[r²SCAN-D4//ωB97X-D3(BJ)] the gas-phase dissociative electron attachment e⁻ + BCl(NEt2) → BCl⁻ + NEt2 (remark: not checked against measurements): thermodynamic energy threshold E_thr at 0 K = 3.62 eV
[ωB97M-V//ωB97X-D3(BJ)] the gas-phase dissociative electron attachment e⁻ + SnCl3(OH) → SnCl2(OH)⁻ + Cl (remark: not checked against measurements): thermodynamic energy threshold E_thr at 0 K = -0.22 eV
[PBE0-D3(BJ)//ωB97X-D3(BJ)] gas-phase dissociative ionization e⁻ + AuMe(PF3) → AuMe⁺ + PF3 + 2 e⁻ (remark: not checked against measurements): thermodynamic energy threshold E_thr at 0 K = 10.85 eV
[B2GP-PLYP-D3(BJ)//ωB97X-D3(BJ)] the gas-phase dissociative ionization e⁻ + Mo(CO)3(PF3) → Mo(CO)2(PF3)⁺ + CO + 2 e⁻ (remark: not checked against measurements): thermodynamic energy threshold E_thr at 0 K = 9.90 eV
[r²SCAN-D4//ωB97X-D3(BJ)] the gas-phase dissociative electron attachment e⁻ + CF2=CH → C2HF + F⁻, parent molecule: 2,2-difluorovinyl radical (remark: not checked against measurements): thermodynamic energy threshold E_thr at 0 K = -0.21 eV
[ωB97M-V//ωB97X-D3(BJ)] dissociative electron attachment to gas-phase GeF₃ yielding F⁻ and GeF₂ (remark: not checked against measurements): thermodynamic energy threshold E_thr at 0 K = -0.57 eV
[r²SCAN-D4//ωB97X-D3(BJ)] the gas-phase dissociative electron attachment e⁻ + MoO2Cl(NEt2) → MoOCl(NEt2) + O⁻ (remark: not checked against measurements; a ground state's spin is unsure): thermodynamic energy threshold E_thr at 0 K = 5.33 eV
[r²SCAN-D4//ωB97X-D3(BJ)] gas-phase ion-pair formation e⁻ + CF3CH=CHF → CF3CCHF⁺ (rearranged) + H⁻ + e⁻, parent molecule: (E)-1,3,3,3-tetrafluoropropene (remark: not checked against measurements): thermodynamic energy threshold E_thr at 0 K = 11.74 eV
[PBE0-D3(BJ)//ωB97X-D3(BJ)] the gas-phase dissociative ionization e⁻ + Rh(C4H6) → Rh + 1,3-C4H6⁺ + 2 e⁻, ligand: butadiene (remark: not checked against measurements; a ground state's spin is unsure; an atom's spin-orbit lowering may be too small): thermodynamic energy threshold E_thr at 0 K = 10.72 eV
[r²SCAN-D4//ωB97X-D3(BJ)] gas-phase negative ion formation via e⁻ + N₂H → NH⁻ + N, parent molecule: diazenyl radical (remark: not checked against measurements; the neutral has a lower form): thermodynamic energy threshold E_thr at 0 K = 5.60 eV
[ωB97M-V//ωB97X-D3(BJ)] ionizing collision of an electron with a free CoCl₂Br molecule producing CoClBr + Cl⁺ + 2e (remark: not checked against measurements): thermodynamic energy threshold E_thr at 0 K = 14.62 eV
[ωB97M-V//ωB97X-D3(BJ)] the gas-phase ion-pair formation e⁻ + Mn(allyl) → Mn⁺ + allyl⁻ + e⁻ (remark: not checked against measurements): thermodynamic energy threshold E_thr at 0 K = 7.94 eV